Crystal & Space group & System & Functional & Remark & Result \\
\hline
hexagonal Pt2 Sc1 Sn1 & No. 194 & Pt_i^0 defect, 32-atom cell, from the pure elements & HSE06 hybrid DFT & doubtful: it includes the strain energy of another functional's geometry & defect formation enthalpy ΔH_f -0.20 eV \\
tetragonal Fe1 Pt3 & No. 123 & Pd_Pt defect (site 1 of 2), 1 in 24 & DFT (PBEsol) & - & energy of substitution 0.13 eV \\